Computed values

[DFT-r2SCAN] an O vacancy with 2 N in place of 2 O beside it near the interface of amorphous HfO2 on amorphous InGa3Zn2O8, 0.7 Å into the amorphous InGa3Zn2O8 from interface 1 (remark: one site in one model; a nearby site is lower; a lower state of another sort isn't counted; a lower structure may be missing; involves a charge at which two N have bonded as N2 or its anion; the defect moves or rebonds away from this site; includes a wider rearrangement of the stack; not checked against measurements): ΔE of passivation exchanging atoms with molecular N2 and O2 (negative means exothermic), E_F = midgap of amorphous InGa3Zn2O8 = 4.30 eV
[harmonic transition-state theory on r2SCAN+rVV10//rev-vdW-DF2] surface reaction CH3OH(ads) → CH3O(ads) + H(ads) on Cp-covered Ru(10-15) (1.8 Cp nm⁻²), 1.69 nm² cell (remark: the same calculation in rev-vdW-DF2 missed its lab check on clean surfaces' barriers; any barrier to entering the layer is left out): log10 of the reactive sticking probability at 300 °C, assuming no blocking by the layer = -0.1
[PBEsol on r2SCAN+rVV10 geometries] shorted capacitor of wurtzite Al0.67Sc0.33N (0001) on Al(111) and under Ru(0001), 8 cation planes thick, ordered alloy with zigzag chains of the rarer cation, fcc Al and hcp Ru strained to fit the film, abrupt single-domain model, polarized away from the top interface (remark: not checked against measurements): out-of-plane E-field in the film (negative if depolarizing) = -1.7 MV/cm
[rev-vdW-DF2] outward C diffusion at the mixed Si/Ti-terminated (131) surface of C54-TiSi2, axes a < b < c, 1.4 C atoms/nm², from its most stable site up to 2.15 Å deep to that on the surface (remark: not checked against measurements; a host atom moved far off its site; a lower minimum on the inner side makes the barrier from there higher; the highest saddle may be that of a move along the surface; rough, as the saddle is mainly a motion of other atoms; the saddle leads to a state with a displaced host atom): ZPE correction to the activation energy = -0.01 eV, frequency factor at 300 °C = 5.2e+12 s⁻¹
[RPBE] zirconium boride (ZrB2) in P6/mmm, no. 191, AlB2-type structure, in tension along [10-10], other stresses relaxed: σ_true (tension, ε = 10.9%) = 30.0 GPa, σ_true (tension, ε = 12.5%) = 29.6 GPa, σ_true (tension, ε = 15%) = 27.8 GPa
[rev-vdW-DF2//r2SCAN+rVV10] HNMe2 adsorbed on bare anatase TiO2(001), coverage 0.78 per nm², intact (remark: the real surface's reconstruction is left out; the surface is metastable, as it has a lower form; a bond of the surface opens): E_slab+ads − E_slab − E_ads,free = -1.88 eV
[r2SCAN on HSE06 geometries] gallium nitride (GaN), complex of Cd on the Ga site and Mg on the Ga site, charge -1, spin 1/2, about Cs symmetry, nucleus: Ga with 4 N at 1.92 to 1.97 Å, 4.43 Å from the atom with the most spin, mean of 2 alike (remark: the isotropic part lacks core polarization; in a test radical the isotropic part was over 25% off the all-electron value): A_iso(⁶⁹Ga) = -13.3 MHz, axial hyperfine coupling constant b of ⁶⁹Ga (with A∥ = a + 2b) = 1.07 MHz
[r2SCAN on HSE06 geometries] Si, complex of Au at a substitutional site and interstitial Li, charge -1, spin 1/2, about C1 symmetry, nucleus: Si with 4 Si at 2.33 to 2.36 Å, 5.92 Å from the atom with the most spin (remark: the isotropic part lacks core polarization): Si-29 contact hyperfine constant = -23.9 MHz, axial component b of the ²⁹Si hyperfine tensor (A∥ = a + 2b) = -3.68 MHz